DFT results

With r2SCAN molecular dynamics, we obtain for the recoil ejection of H from the surface of AlN(10-10), with one NH2 on each top Al and one H on each top N (kick along the outward normal to the H atom, which has 1 H-N bond to the surface and is outermost, 0.93 nm² cell at 0 K, one trajectory after a recoil of 5.518 eV) a force on H at 1.77 fs (positive back toward the surface) of 5.17 eV/Å, a force on H at 4.25 fs (positive back toward the surface) of 3.06 eV/Å, a force on H at 9.01 fs (positive back toward the surface) of 0.60 eV/Å, a force on H at 15.47 fs (positive back toward the surface) of 0.10 eV/Å and a force on H at 22.55 fs (positive back toward the surface) of 0.03 eV/Å.
With r2SCAN on r2SCAN+rVV10 geometries, we obtain for an S atom (bonded to 2 H, and to Zn of the surface) of intact adsorbed H2S on hydroxylated (0001) surface of wurtzite ZnO with 5.6 bridging OH groups per nm² (coverage 0.92 per nm²) (remark: the slab has an unscreened polarization field; at best metastable, as a reacted form is lower; a bond of the surface opens) a Q$_{Bader}$ of S (ground state) of 0.01 e, a Q$_{Bader}$ of S (final state, incl. core-hole charge) of -0.08 e and a number of electrons gained by the adsorbate on core-hole formation from Bader analysis, which overestimates the charge transfer of 0.30.
With r2SCAN+rVV10//rev-vdW-DF2, we obtain for the Al(CH$_{3}$)Br* → Al(CH$_{3}$)* + Br* step on Al-terminated D0₂₃-ZrAl$_{3}$(110) (remark: the same calculation in rev-vdW-DF2 missed its lab check) an E$_{a}$ from the adsorbed reactant of 0.08 eV.
With ωB97M-V/SMD//B3LYP-D4 with no outer waters and a literature proton hydration energy, we obtain for the aqueous equilibrium [Ca(SO4)(H2O)7] ⇌ [Ca(SO4)(OH)(H2O)5]⁻ + H2O + H⁺ (ligand, in any protonation state: sulfate) (remark: this method missed its lab check; the method's mean absolute error on like measurements is 4.1 log units) a −log₁₀ K$_{a}$ (T = 25 °C) of 14.6 and a standard-state reaction Gibbs free energy (25 °C) of 83.2 kJ mol⁻¹.
Calculations on interstitial Mo in zincblende boron nitride (neutral) with r2SCAN + T-matrix and Boltzmann transport (remark: this method missed its lab check) yield a concentration of defects at which the phonon thermal conductivity at 300 K falls by 10% of 1.2e+18 per cm³ and a concentration of defects at which the phonon thermal conductivity at 300 K falls by 50% of 1.7e+19 per cm³.
With r2SCAN+rVV10, we obtain for polar orthorhombic (Pca21) HfO2 with Mg on 6.25% of the cation sites and compensating vacancies on 3.12% of the O sites ((111) film at -2% biaxial strain, one quasi-random Hf30Mg2O62 cell, lowest unconstrained path found for polarization reversal in 32 formula units) (remark: not checked against measurements) a switching barrier E$_{b}$ of 20.4 meV per formula unit.
Calculations on the gas-phase dissociative ionization e⁻ + MnCp(CO)2(OH2) → MnCp(CO)(OH2)⁺ + CO + 2 e⁻ with PBE0-D3(BJ)//ωB97X-D3(BJ) (remark: not checked against measurements) yield a thermochemical threshold at 0 K of 6.85 eV.
With HSE06 on r2SCAN geometries, we obtain for an O atom (bonded to 1 In, 1 Ga and 2 Zn; 3.26 Å from the defect) at an O vacancy (charge 0; the missing O was bonded to 2 Ga and 2 Zn; nearest metals Zn at 1.5 Å, Ga at 1.5 Å, Zn at 2.3 Å, Ga at 2.3 Å and Ga at 3.5 Å) in non-crystalline In–Ga–Zn oxide with [In]:[Ga]:[Zn] = 1:3:2 (remark: such values missed their lab check; a learned potential made the glass) an electric quadrupole coupling constant C_Q of the O-17 nucleus of -2.68 MHz.
With LC-ωPBE-D3(BJ)/SMD//B3LYP-D4 with no outer waters, we obtain for the aqueous conversion of [VCl2(OH)2(H2O)2]⁻ (octahedral, triplet) to [VCl2(OH)2]⁻ (tetrahedral, triplet) (balanced by liquid water) (remark: not checked against measurements) a standard-state Gibbs free energy change (25 °C) of 5.9 kJ mol⁻¹.
With HSE06 on r2SCAN geometries, we obtain for an In atom (bonded to 5 O and 1 H; to 6 O without the defect; 2.25 Å from the defect) at an O vacancy holding two H (charge 0; as two H on metals; the missing O was bonded to 4 In; nearest metals In at 2.1 Å, In at 2.2 Å, In at 2.5 Å, In at 2.5 Å and Ga at 3.6 Å) in non-crystalline In–Ga–Zn oxide with [In]:[Ga]:[Zn] = 3:1:2 (remark: such values missed their lab check, which had only other elements; a learned potential made the glass; the sign means little, as η is near 1) a ¹¹⁵In NMR quadrupolar coupling parameter C_Q of -166 MHz.
Calculations on a bilayer of SnSSe (S-Sn-Se from the bottom) on ZrSe2 sliding from AbC AcB to AbC BaC stacking (sites lettered from the bottom, anions in capitals, strained to a common lattice) with optB86b-vdW (remark: not checked against measurements) yield a lattice parameter of 3.757 Å.
Calculations on HCOO adsorbed on Ir(111) precovered with 7.8 Cl per nm² (1.03 nm² cell) with rev-vdW-DF2 (remark: the search may have missed a lower arrangement of the layer) yield a net Bader charge of the adsorbate of -0.42 e, a change in work function due to adsorption of -0.21 eV and a largest harmonic frequency of the adsorbed species of 3004 cm⁻¹.
Calculations on the N–Li complex (N$_{O}$–Li$_{Mg}$) in periclase (magnesium oxide) (charge +3, Cs symmetry, local vibrational mode: the 2nd highest of 3, an asymmetric O-N-O stretch) with DFT (r2SCAN) yield a fraction of the mode's kinetic energy localized on the defect's N atom of 0.53, a fraction of the mode's kinetic energy on an O atom 1.38 Å from the defect's N (larger fraction of 2 such atoms) of 0.17, a mode kinetic energy fraction on O at 1.38 Å from the defect N atom (lower value of 2 such neighbors) of 0.17, a fraction of the mode's kinetic energy localized on the defect's Li atom of 0.02 and a tilt of the defect N atom's oscillation direction away from ⟨110⟩ of 0 °.
Calculations on a substitutional K impurity at the Pb site in orthorhombic perovskite lead zirconate (Pbam, No. 55) (on the 4h site with 8 O neighbours at a mean 2.73 Å) with hybrid DFT (HSE06) (remark: not checked against measurements) yield a maximum stable charge state of 3 e and a lowest stable charge state of -1 e.
With DFT (r2SCAN), we obtain for CaO (Fm-3m) (in tension along [100], other stresses relaxed) (remark: past the first instability in r2SCAN) a Ca-O bond length (most elongated bond of this type) under a tensile strain of 10% of 2.635 Å, a Ca-O bond length (most elongated bond of this type) under a tensile strain of 12.5% of 2.695 Å, a Ca-O bond length (most elongated bond of this type) under a tensile strain of 15% of 2.755 Å, a Ca-O bond length (most elongated bond of this type) under a tensile strain of 17.5% of 2.815 Å, a Ca-O bond length (most elongated bond of this type) under a tensile strain of 20% of 2.875 Å and a Ca-O bond length (most elongated bond of this type) under a tensile strain of 22.5% of 2.935 Å.
With r2SCAN ΔSCF on HSE06 geometries, we obtain for an N atom (bonded to 4 Si at 1.77 to 1.96 Å; 3.4 Å from the defect's centre; 3.6 Å into the amorphous Si3N4 from the interface at the Ga face (0001) of GaN) at an N vacancy (charge +3; 5.3 Å into the amorphous Si3N4 from the interface at the N face (000-1) of GaN) in a stack of Si$_{3}$N$_{4}$/GaN (polar faces) (remark: atoms' shifts narrowly missed their lab check; one small model of the interface; includes a wider rearrangement of the stack; includes this model's interface dipole) a N 1s CLS vs. the mean BE in the defect-free GaN interior of 2.28 eV.